Calculated properties

rubidium metavanadate(010) slab (No. 57), 17.0-Å-thick slab
functional: DFT-PBEsol
surface energy: 0.22 J/m2